Computed values

| compound | symmetry | system | theory | remark | result |
|---|---|---|---|---|---|
| β-BaZn₂P₂ | - | (100) surface plane, 7.9 Å film | AM05 | doubtful: it includes the strain energy of another functional's geometry | surface energy 0.93 J/m² |
| PtCu₂ | Immm | - | GGA-PBE | - | formation energy -0.13 eV per atom |
| Ti2CN | P-3m1 | (10-10) surface, 5.2 Å film | GGA-PBE | - | work function 2.96 eV |
| SnSi₂Ge₃ | P3m1 | (112̄0) surface plane, 4.1 Å film, hydrogen-capped | DFT-LDA | - | electron affinity 2.83 eV |